Computed values

r2SCAN+D3(BJ) predicts that K3Au3Bi2 in P-6m2 has an enthalpy of formation of -0.07 eV/atom. SCAN gives NaInO2 in P4mm (remark: doubtful) an average DOS within approximately ±0.2 eV of the Fermi level of 0.095 states/eV per atom. HSE06@PBE predicts that Si2GeO6 in C222 (+0.75% biaxial strain in the (001) plane) has a calculated minimum direct band gap of 6.621 eV. HSEsol gives titania-II in Pbcn ((001) plane strained biaxially by -1.5%) a calculated minimum direct band gap of 4.053 eV. When unstrained TiO2 (anatase, I41/amd) is measured, the smallest direct gap is 3.5 eV. DFT-PBE predicts that barium carbonate in R3m has an enthalpy of formation of -2.24 eV/atom. As measured, BaCO3 (witherite, Pnma) has a formation enthalpy of -1213 kJ/mol. EAM (force field) predicts that FePt₂Ni in P4/mmm (remark: not the ground state) has an elastic modulus C44 of 87.46 GPa, a polycrystalline Poisson's ratio ν (Hill average) of 0.381, a longitudinal sound velocity vl (polycrystalline) of 4.158 km s⁻¹, a polycrystalline shear wave velocity of 1.824 km s⁻¹ and a Debye temperature (elastic) of 262.6 K. RPBE predicts that a sheet of SnGeO2 (remark: doubtful) has an E_vac − E_VBM of 5.48 eV. DFT-PBE gives a sheet of WO2 an E_vac − E_VBM of 6.39 eV. DFT-PBE predicts that Al₇P₂As₅ in R3m ((0001) plane strained biaxially by -0.5%) (remark: doubtful) has an effective mass of electrons of 0.33 m0. HSE06@PBE gives Li3Ag3Cl5Br in P3m1 a calculated energy gap of 2.85 eV. DFT-HSE06 predicts that a nanosheet of aluminium thiophosphate has a calculated energy gap of 3.23 eV. rSCAN gives Au₃Bi₂ in P-3m1 an average DOS within approximately ±0.2 eV of the Fermi level of 0.459 states/eV per atom.